When HfMnPt₆ (P4/mmm) is calculated with r²SCAN, the lowest energy change on exchanging the positions of two dissimilar atoms is 0.24 eV.
When ZrTa₂B₆ (P6/mmm) is calculated with r²SCAN, the V/N is 9.5 Å3/atom.
When CsTbS2 (P63/mmc) is calculated with r2SCAN+rVV10, the ΔEf is -2.18 eV/atom.
We ran r2SCAN+rVV10 on KAgSn (I4/mmm) and found that its calculated band gap is 0.00 eV.
When Fe₃Co₄Al (P4/mmm) is calculated with r²SCAN, the V/N is 11.4 Å3/atom.
We ran r2SCAN+rVV10 on La₂Ni₂I (P6₃/mmc) and found that its ΔEf is -0.76 eV/atom.
We ran PBEsol on Hf₄N₃ (R3m) and found that its calculated band gap is 0.00 eV.
We ran r²SCAN on EuGd₂BeO₅ (P2₁/c) and found that its elongation of the Wulff shape is 1.002, its degree of flatness of the equilibrium particle shape is 1.16, its dominant facet family's share of the equilibrium crystal shape (ECS) area is 20 %, its average surface energy of the equilibrium crystal shape is 1.27 J/m2, its energy of formation for a particle 5 nanometres in size is -3.300 eV/atom and its Wadell sphericity of the Wulff polyhedron is 0.94.